gaseous ReO3F, name: fluorotrioxorhenium; r2SCAN-D4//ωB97X-D3(BJ) (remark: not checked against measurements); vertical ionisation energy (VIE) 12.27 eV; adiabatic ionization energy 12.07 eV; electron affinity (vertical) 0.86 eV; adiabatic electron affinity EA_ad 1.68 eV; E(neutral) − E(anion) at the anion's equilibrium geometry 2.63 eV
gaseous NbF4(NHMe), name: tetrafluoro(methylamido)niobium; r2SCAN-D4//ωB97X-D3(BJ) (remark: not checked against measurements); vertical ionisation energy (VIE) 10.07 eV; electron affinity (vertical) 0.80 eV; adiabatic electron affinity EA_ad 1.34 eV; E(neutral) − E(anion) at the anion's equilibrium geometry 1.76 eV
gaseous Cu(OtBu), name: (tert-butoxo)copper; ωB97M-V//ωB97X-D3(BJ) (remark: not checked against measurements); vertical ionisation energy (VIE) 8.23 eV; adiabatic ionization energy 8.03 eV; electron affinity (vertical) 0.95 eV; adiabatic electron affinity EA_ad 1.04 eV; E(neutral) − E(anion) at the anion's equilibrium geometry 1.14 eV
gaseous BiBr, name: bismuth monobromide; r2SCAN-D4//ωB97X-D3(BJ) (remark: not checked against measurements); vertical ionisation energy (VIE) 8.10 eV; adiabatic ionization energy 8.10 eV; electron affinity (vertical) 1.43 eV; adiabatic electron affinity EA_ad 1.64 eV; E(neutral) − E(anion) at the anion's equilibrium geometry 1.64 eV
gaseous ZrCl2(OMe), name: dichloro(methoxo)zirconium; B2GP-PLYP-D3(BJ)//ωB97X-D3(BJ) (remark: not checked against measurements); vertical ionisation energy (VIE) 7.32 eV; adiabatic ionization energy 7.10 eV; electron affinity (vertical) 0.85 eV; adiabatic electron affinity EA_ad 0.91 eV; E(neutral) − E(anion) at the anion's equilibrium geometry 0.96 eV
gaseous Ti(SiH3)4, name: tetrakis(silyl)titanium; PBE0-D3(BJ)//ωB97X-D3(BJ) (remark: not checked against measurements); vertical ionisation energy (VIE) 8.57 eV; ionization energy (adiabatic, cation rearranged) 5.07 eV; electron affinity (vertical) 2.61 eV; adiabatic electron affinity EA_ad 3.03 eV; E(neutral) − E(anion) at the anion's equilibrium geometry 3.23 eV
gaseous SF5Br, name: bromopentafluorosulfur; PBE0-D3(BJ)//ωB97X-D3(BJ) (remark: not checked against measurements); vertical ionisation energy (VIE) 11.55 eV; electron affinity (vertical) 1.37 eV; adiabatic electron affinity EA_ad 2.98 eV; E(neutral) − E(anion) at the anion's equilibrium geometry 4.34 eV
gaseous SiCl2(NCO), name: dichloro(isocyanato)silicon; PBE0-D3(BJ)//ωB97X-D3(BJ) (remark: not checked against measurements); vertical ionisation energy (VIE) 9.01 eV; adiabatic ionization energy 7.73 eV; electron affinity (vertical) 1.79 eV; adiabatic electron affinity EA_ad 2.77 eV; E(neutral) − E(anion) at the anion's equilibrium geometry 3.65 eV